First-principles data

Within DD-PBE0, one F atom replacing one O atom in a-InGaZnO4 (at an O site originally bonded to Ga at 1.83 Å, Ga at 1.85 Å, Zn at 1.96 Å) (remark: a learned potential made the glass; not checked against measurements; one site in one model; the ion has left its site, so it's more like an interstitial near a neutral vacancy) is found to have a transition level below conduction band (+1/-1) of -0.20 eV.